DFT results

Crystal	Space group	Functional	Result
GaAgGeSe4	I-4, tetragonal	r2SCAN	clamped-ion dielectric permittivity ε(∞) 7.56; wavenumber of the lowest optical phonon at the Γ point 49 cm^-1; highest Γ-point phonon frequency including LO–TO splitting 286 cm^-1
Y2KS3	P-3m1, trigonal	r2SCAN+rVV10, from the optical spectrum	Drude plasma frequency 3.15 eV
Sn2InI4Cl	I4/mcm, tetragonal	HSE06	calculated Eg 2.61 eV
Lu4AgC2I	P-6m2	r2SCAN+rVV10	volume 19.9 Å³/atom